Task: estimate the PET-OMAD-S (machine-learned potential) result for WSi₃C₄ in Cm, no. 8.
Answer: shear modulus (VRH average) 104.8 GPa, E_Hill 269.9 GPa, Poisson's ratio νH in the Hill approximation 0.288, longitudinal acoustic velocity (polycrystalline average) 7.686 km s⁻¹, vt (polycrystal) 4.193 km s⁻¹ and elastic-constant Debye temperature TD 625.8 K

Task: estimate the HSE result for Sc₂V₂O₇(010) in C2/m, no. 12 (13.3 Å thick layer) (remark: doubtful).
Answer: EA 2.55 eV

Q: What does BLYP give for a neutral V_F center (4-fold site) in CsSrF₃ (cesium strontium fluoride) in P4/mbm, no. 127 (supercell size: 40 atoms) (remark: doubtful: a missing or small moment may come from starting with too little spin, or none)?
A: The total spin magnetic moment of the cell is 0.000 μ_B and the maximum local spin moment is 0.000 μ_B.

Q: What does HSE give for monoclinic barium bismuthate in C2/m, no. 12?
A: The computed electronic band gap is 0.64 eV.

Task: estimate the r²SCAN+rVV10 result for a freestanding sheet of ilmenite SnTiO₃ (2L).
Answer: computed minimum direct band gap 1.908 eV

Q: What does r²SCAN give for a neutral N vacancy (site 2 of 4) in Sc5In3N8 in P2/m (32-atom cell, from the pure elements)?
A: The E_form is 3.04 eV.

Q: What does r²SCAN give for a neutral O interstitial in Sn3SiO8 in Immm (36-atom cell, from the pure elements)?
A: The E_form is 2.20 eV.

Q: What does r²SCAN+D3(BJ) give for Mg₂Al₂Se₅ in P3̄m1, no. 164?
A: The volume per atom is 22.9 Å³ per atom.